Computed values

Task: estimate the DFT-LDA result for P substituting for S in NiCo2S4 (Fd-3m) (12.5% P).
Answer: D(E) averaged from about 0.4 eV below to about 0.4 eV above EF 0.597 states/eV per atom

Q: What does DFT (PBE) give for an ultrathin sheet of TaSn2S5Se?
A: The D(E) averaged from about 0.4 eV below to about 0.4 eV above EF is 0.197 states/eV per atom.

Task: estimate the DFT (PBE) result for a Sb_S center (next to 3 Re) in VReS4 (P-6m2, no. 187) (Sb doping level: 25%).
Answer: D(E) averaged from about 0.4 eV below to about 0.4 eV above EF 0.401 states/eV per atom, near-EF spin polarization -19.55 %, net spin magnetisation per cell 0.530 μB and largest local spin magnetic moment μ_spin 0.626 μB

Task: estimate the DFT (PBE) result for MgCu2-type ZrV2.
Answer: D(E) averaged from about 0.4 eV below to about 0.4 eV above EF 1.849 states/eV per atom